Simulation summary

Crystal & Case & Method & Remark & Result \\
\hline
decomposition of adsorbed Ti(N(CH3)2)Cl2 into adsorbed TiCl2 and adsorbed N(CH3)2 on the Al-terminated (110) surface of Al3Ti & - & rev-vdW-DF2 & this method missed its lab check & activation energy from the adsorbed reactant 0.92 eV \\
amorphous InGaZnO4 quenched at 270 K/ps & Zn atom (bonded to 4 O; 2.93 Å from the defect) at an O vacancy holding one H (charge +1; as H on metal; the missing O was bonded to 1 In and 3 Zn; nearest metals Zn at 1.9 Å, Zn at 2.3 Å, In at 2.6 Å, Zn at 2.9 Å and Ga at 3.2 Å) & r2SCAN & such values missed their lab check; a learned potential made the glass; includes a lasting rearrangement of the glass; the sign means little, as η is near 1 & ⁶⁷Zn NQCC (C_Q) 24.0 MHz; asymmetry ηQ of the quadrupole coupling tensor 0.91 \\
W(110) (clean surface) & reaction Hf(MeCp)2Me(OMe) → Hf(MeCp)2(OMe)* + Me* (Hf(MeCp)2Me(OMe) = methoxo(methyl)bis(methylcyclopentadienyl)hafnium) at a full inhibitor layer of 3-hexyne (bound by hexyne → C6H9* + ½ H2; 3.4 per nm²), less one molecule per cell,, surface cell area 1.48 nm² & optB88-vdW//r2SCAN+rVV10 & not checked against measurements & ΔE, separated reactants → adsorbed products 0.45 eV \\
bare Si(100), with buckled dimers (p(2×2)) & reacted SiMe2Cl2 (split into C2H6ClSi (on Si) and Cl (on Si)), coverage 0.85 per nm² & r2SCAN on r2SCAN+rVV10 geometries & other products may be lower & vacuum level (VL) shift due to the adsorbate, referenced to the adsorbate-free surface -0.32 eV \\
amorphous In-Ga oxide (In:Ga = 1:5) & Ga atom (bonded to 4 O; 3.86 Å from the defect) at an O vacancy (charge +2; the missing O was bonded to 3 Ga; nearest metals Ga at 2.0 Å, Ga at 2.2 Å, Ga at 2.3 Å, Ga at 3.2 Å and Ga at 3.9 Å) & r2SCAN & not checked against measurements; a learned potential made the glass; without the cell's charged background, about 0.2 eV higher per unit of positive charge; with the core hole its sign may differ & initial-state Ga 1s core-level shift (CLS) from the mean Ga binding energy in the defect-free film 0.12 eV; Ga 1s binding energy shift in the initial-state approximation, relative to the same atom without the defect 0.45 eV \\
antifluorite diiridium phosphide & - & TASK & not checked against measurements; the lattice has imaginary phonons at 295 K in one or more functionals & areal ballistic conductance for transport normal to the (001) plane 0.796 ×10¹⁵ S/m²; areal ballistic conductance for transport normal to the (110) plane 0.823 ×10¹⁵ S/m²; areal ballistic conductance for transport normal to the (111) plane 0.844 ×10¹⁵ S/m²; ballistic conductance per area, mean over all planes 0.819 ×10¹⁵ S/m² \\
amorphous Si3N4 with surface densities of 4.3 NH2 and 4.3 NH per nm² & reaction [C2H3O2]* + Mo(NtBu)2(NMe2)2 → NMe2* + [C2H3O2]Mo(NtBu)2(NMe2) (Mo(NtBu)2(NMe2)2 = bis(tert-butylimido)bis(dimethylamido)molybdenum) at a full inhibitor layer of acetic acid (bound by AcOH + NH2* → C2H3O2* + NH3; 4.3 per nm²), surface cell area 1.16 nm² & HSE06-D3(BJ)//r2SCAN+rVV10 & not checked against measurements; an unconfirmed saddle; its edge-sharing tetrahedra may be unusually reactive; one patch of a glass that a learned potential made; other bonds change too; the slab has a lower form & ΔE‡ relative to the separated reactants 1.60 eV \\
bimolecular oxidative-addition reaction between Mo(CO)5(g) and CH3OH(g) producing MoH(CH3O)(CO)5(g) & - & ωB97M-V//ωB97X-D3(BJ) & this method missed its lab check on transition metals' reaction enthalpies & reaction enthalpy ΔHr (298 K) 6.5 kJ mol⁻¹; Gibbs free energy change for the reaction at 100 °C and 1 bar 62.3 kJ mol⁻¹; Gibbs free energy change for the reaction at 200 °C and 1 bar 77.5 kJ mol⁻¹; Gibbs free energy change for the reaction at 300 °C and 1 bar 92.6 kJ mol⁻¹; Gibbs free energy change for the reaction at 400 °C and 1 bar 107.4 kJ mol⁻¹ \\
dried non-crystalline SiO2 featuring exposed, strained Si sites and free OH groups at an areal density of 1.4 nm⁻² & reaction [C2H6N]* + MoCl5 → Cl* + [C2H6N]MoCl4 at a full inhibitor layer of (dimethylamino)trimethylsilane (bound by SiMe3(NMe2) → SiC3H9* + C2H6N*; 0.7 per nm²), surface cell area 1.45 nm², p = 10 Pa & transition-state theory on optB88-vdW//r2SCAN+rVV10 & not checked against measurements; one patch of a glass that a learned potential made; the slab has a lower form; with estimated vibrations & Arrhenius activation energy of the reaction from the adsorbed state at 400 °C 1.69 eV; log10 of the surface reaction rate constant relative to the adsorbed state, k in s⁻¹, T = 400 °C -1.0; log10 of the reverse rate constant in s⁻¹ at 400 °C 2.0; log10 of the reactive sticking coefficient at 400 °C -10.2 \\
ZB Al0.83Sc0.17N containing 8.33% lutetium (cation basis) & cell and ions relaxed to zero stress, single Al36Sc8Lu4N48 SQS cell & PBEsol & not checked against measurements & a-axis lattice constant 4.513 Å \\
reaction C2* → 2 C* on Si-terminated tetragonal MoSi2(112) & - & rev-vdW-DF2 & this method missed its lab check; the surface itself rearranges; a much lower path may exist & activation energy from the adsorbed reactant 2.01 eV \\
initially bare GaN(10-10) surface at HCl coverage of 4.1 nm⁻² & removal of one surface atom as NH3(g), 0.99 nm² supercell & RPBE//r2SCAN+rVV10 & not checked against measurements; an upper bound & energy cost of removal at the easiest site found, with any ligands abstracted from the surface 4.74 eV \\
AlN(0001) with NH3 adsorbed on a quarter of the first-layer Al atoms and NH2 on all the others & Cl atom (bonded to Al of the surface; accepting 4 H bonds from N) of reacted Si2Cl6 (split into Cl5H2NSi2 (with NH2 from the slab, with no bond to the surface) and Cl (on Al)), at a coverage of 1.00/nm² & r2SCAN+rVV10 & the slab has an unscreened polarization field; other products may be lower & interatomic distance of the Cl-Al bond (adsorbate to substrate) 2.23 Å; shortest accepted hydrogen-bond distance r(H···A) with N as donor 2.29 Å; height along the surface normal, measured from the adsorbate-free slab's topmost heavy atom 0.3 Å \\
hydrogen-terminated 4H-SiC(0001) surface with one H bonded to each topmost Si & reaction RuO4 → RuO3(H)* + O(H)* (in which its Ru-O bond parts, with what it took from the surface in brackets), surface cell area 0.98 nm² & HSE06-D3(BJ)//r2SCAN+rVV10 & r2SCAN+rVV10 missed its lab check on barriers; on the hexagonally stacked one of this polytype's two terraces & activation barrier relative to the adsorbed state 0.45 eV; ΔE‡ relative to the separated reactants 0.06 eV; largest barrier from a minimum on the path itself 1.85 eV \\
gaseous Rh(SiH3)(CO) & name: carbonyl(silyl)rhodium & ωB97M-V//ωB97X-D3(BJ) & - & cation energy change on optimisation from the neutral molecule's geometry -0.44 eV; anion relaxation energy (E_relaxed − E_neutral geometry) -0.74 eV \\
Cu(111) (clean surface) & reaction Si(nBu)(OH)3 → Si(nBu)(OH)2* + OH* (Si(nBu)(OH)3 = butyltrihydroxysilane), surface cell area 0.88 nm², p = 10 Pa & transition-state theory on optB88-vdW//r2SCAN+rVV10 & r2SCAN+rVV10 missed its lab check on sticking probabilities; crowded by its periodic images; with estimated vibrations & log10 of the surface reaction rate constant relative to the adsorbed state, k in s⁻¹, T = 250 °C -0.4 \\